When the etch step (*O)3Si(CH3) + H2O(g) → (*O)2Si(CH3)(OH) + *OH (H2O breaking the Si-O back bond) on hydroxylated α-cristobalite SiO2(101) (4.9 OH/nm², single silanols) (1.63 nm² surface cell) is calculated with HSE06-D3(BJ)//r2SCAN+rVV10 with a ωB97M-V cluster correction (remark: not checked against measurements), the initial-state adsorption energy E_ad (negative for binding) is -0.56 eV and the E(product) − E(separated reactants) is 0.00 eV.

When the reaction Si2H6(g) → Si2H5* + H* (dissociative adsorption; Si2H5 goes to the Ge atom and H to the Si atom) at the two atoms of one dimer (bare Si and bare Ge) on Si0.75Ge0.25 (001) 2x1, clean, fully strained to Si, in-plane strain −1.0% (2.36 nm² surface cell) is calculated with HSE06-D3(BJ)//r2SCAN+rVV10 (remark: not checked against measurements; one random arrangement of the alloy), the pre-reaction adsorption energy, negative when bound is -0.83 eV and the energy of the product relative to the separated reactants is -2.32 eV.